[transition-state theory on RPBE//r2SCAN+rVV10] α-cristobalite SiO2(101) with a single-silanol surface concentration of 4.9 × 10¹⁴ cm⁻², reaction O-Al(iBu)2* + NH3 → O-Al(iBu)(NH2)* + isobutane (co-reactant's ligand exchange; following O-H* + Al(iBu)3 → O-Al(iBu)2* + isobutane; the grafted Al is bonded to one O and one OH of the surface), 1.63 nm² cell (remark: r2SCAN+rVV10 missed its lab check on barriers; a barrierless path may exist): log10 of the reaction rate per free site (s⁻¹) from the gas phase at 1 Torr and 200 °C = 0.2, log10 of the reaction rate per free site (s⁻¹) from the gas phase at 1 Torr and 300 °C = 0.5, log10 of the reaction rate per free site (s⁻¹) from the gas phase at 1 Torr and 400 °C = 0.8, log10 of the rate constant (s⁻¹) for reaction from the adsorbed state at 100 °C = 1.9, log10 of the rate constant (s⁻¹) for reaction from the adsorbed state at 200 °C = 4.1, log10 of the rate constant (s⁻¹) for reaction from the adsorbed state at 300 °C = 5.6
[transition-state theory on rev-vdW-DF2//r2SCAN+rVV10] Ge(111) with a monolayer of H (one on each outermost Ge atom), etch step (*Ge)3GeBr + HBr(g) → (*Ge)2GeBr2 + *GeH (HBr breaking the Ge-Ge back bond), 1.25 nm² cell (remark: r2SCAN+rVV10 missed its lab check on barriers): log10 of the reaction rate per free site in s⁻¹ from the gas phase at 1 Torr and 25 °C = -23.1, log10 of the reaction rate per free site in s⁻¹ from the gas phase at 1 Torr and 250 °C = -11.9, log10 of the reaction rate per free site in s⁻¹ from the gas phase at 1 Torr and 600 °C = -5.9, log10 of the rate constant in s⁻¹ for reaction from the adsorbed state at 25 °C = -16.9, log10 of the rate constant in s⁻¹ for reaction from the adsorbed state at 250 °C = -4.3
[transition-state theory on rev-vdW-DF2//r2SCAN+rVV10] 1 ML H on diamond(111), i.e. one H atom per top-layer C atom, etch step (*C)3CH + CH3(g) → (*C)3C• + CH4(g) (CH3• taking H), 0.88 nm² cell (remark: r2SCAN+rVV10 missed its lab check on barriers; semilocal DFT tends to lower or remove radicals' barriers): log10 of the reaction rate per free site in s⁻¹ from the gas phase at 1 Torr and 25 °C = 2.6, log10 of the reaction rate per free site in s⁻¹ from the gas phase at 1 Torr and 250 °C = 3.1, log10 of the reaction rate per free site in s⁻¹ from the gas phase at 1 Torr and 600 °C = 3.6, log10 of the rate constant in s⁻¹ for reaction from the adsorbed state at 25 °C = 9.3
[transition-state theory on RPBE//r2SCAN+rVV10] Si(111) with a monolayer of H (one on each outermost Si atom), etch step (*Si)3Si(OCH3) + HF(g) → (*Si)2SiF(OCH3) + *SiH (HF breaking the Si-Si back bond), 1.15 nm² cell (remark: r2SCAN+rVV10 missed its lab check on barriers): log10 of the reaction rate per free site in s⁻¹ from the gas phase at 1 Torr and 25 °C = -26.5, log10 of the reaction rate per free site in s⁻¹ from the gas phase at 1 Torr and 250 °C = -13.9, log10 of the reaction rate per free site in s⁻¹ from the gas phase at 1 Torr and 600 °C = -7.1, log10 of the rate constant in s⁻¹ for reaction from the adsorbed state at 25 °C = -19.1
[transition-state theory on rev-vdW-DF2//r2SCAN+rVV10] Si0.5Ge0.5(100)-(2×1):Cl (one Cl per dimer atom), etch step (*Si)SiCl3 + HCl(g) → *SiH + SiCl4(g) (HCl breaking the last Si-Si back bond; once the site has reacted with 2 HCl), at the Si that starts bonded to Cl at 2.04, Cl at 2.04, Cl at 2.04 and Si at 2.38 Å, whose 2.38 Å bond breaks, 1.22 nm² cell (remark: r2SCAN+rVV10 missed its lab check on barriers; a higher saddle may lie on the way; a lower path may exist; includes the strain of a crowded layer; one random arrangement of the alloy): log10 of the reaction rate per free site in s⁻¹ from the gas phase at 1 Torr and 25 °C = -22.2, log10 of the reaction rate per free site in s⁻¹ from the gas phase at 1 Torr and 250 °C = -11.4, log10 of the reaction rate per free site in s⁻¹ from the gas phase at 1 Torr and 600 °C = -5.5, log10 of the rate constant in s⁻¹ for reaction from the adsorbed state at 25 °C = -15.7, log10 of the rate constant in s⁻¹ for reaction from the adsorbed state at 250 °C = -4.1
[transition-state theory on r2SCAN+rVV10] a-Si3N4 with 4.3 NH2/nm² and 4.3 NH/nm², etch step (*N)3Si(NH2) + HF(g) → (*N)3SiF + NH3(g) (HF replacing NH2, with a neighbouring group of the surface as the proton's relay), at the Si that starts bonded to N at 1.73, N at 1.73, N at 1.79 and N at 1.79 Å, whose 1.73 Å bond breaks, 1.16 nm² cell (remark: this method missed its lab check on barriers; a higher saddle may lie on the way; its edge-sharing tetrahedra may be unusually reactive; one patch of a glass that a learned potential made; one site of one small amorphous model; the surface is metastable, as it has a lower form): log10 of the reaction rate per free site in s⁻¹ from the gas phase at 1 Torr and 250 °C = -1.1, log10 of the reaction rate per free site in s⁻¹ from the gas phase at 1 Torr and 600 °C = -0.1, log10 of the rate constant in s⁻¹ for reaction from the adsorbed state at 25 °C = -9.6, log10 of the rate constant in s⁻¹ for reaction from the adsorbed state at 250 °C = -0.5, log10 of the rate constant in s⁻¹ for reaction from the adsorbed state at 600 °C = 4.3
[transition-state theory on rev-vdW-DF2//r2SCAN+rVV10] clean alpha-Al2O3 (0001), etch step COF2(g) → COF (on 1 Al and 1 O) + F (on 1 Al), with the surface's Al-Al, Al-O and Al-O parted (COF2 breaking its C-F bond), 1.37 nm² cell (remark: not checked against measurements; a higher saddle may lie on the way; a lower path may exist): log10 of the reaction rate per free site in s⁻¹ from the gas phase at 1 Torr and 250 °C = 4.6, log10 of the reaction rate per free site in s⁻¹ from the gas phase at 1 Torr and 600 °C = 3.3, log10 of the rate constant in s⁻¹ for reaction from the adsorbed state at 25 °C = 6.7, log10 of the rate constant in s⁻¹ for reaction from the adsorbed state at 250 °C = 9.1, log10 of the rate constant in s⁻¹ for reaction from the adsorbed state at 600 °C = 10.4
[transition-state theory on rev-vdW-DF2//r2SCAN+rVV10] Ge(001)-2x1:Cl, reaction GeH4(g) + Cl* → GeH3* + HCl(g) (exchange with a surface group; the two bonds swap partners) at a surface Sn atom next to Ge, 2.56 nm² cell (remark: not checked against measurements): log10 of the reaction rate per free site in s⁻¹ from the gas at 1 Torr and 300 °C = -7.6, log10 of the reaction rate per free site in s⁻¹ from the gas at 1 Torr and 400 °C = -6.0, log10 of the reaction rate per free site in s⁻¹ from the gas at 1 Torr and 500 °C = -4.8
[transition-state theory on rev-vdW-DF2//r2SCAN+rVV10] LaF3(0001), ligand transfer F* + Zn(CH3)2 → CH3* + ZnF(CH3), which hands CH3 to a top La atom (originally bonded to 9 F), 1.33 nm² cell (remark: r2SCAN+rVV10 missed its lab check on barriers; a lower path may exist; the products lie above the transition state): log10 of the reaction rate per free site (s⁻¹) from the gas at 1 Torr and 150 °C = -15.6, log10 of the reaction rate per free site (s⁻¹) from the gas at 1 Torr and 250 °C = -12.3, log10 of the reaction rate per free site (s⁻¹) from the gas at 1 Torr and 350 °C = -10.0, log10 of the rate constant (s⁻¹) from the adsorbed state at 150 °C = -8.5, log10 of the rate constant (s⁻¹) from the adsorbed state at 250 °C = -4.3, log10 of the rate constant (s⁻¹) from the adsorbed state at 350 °C = -1.5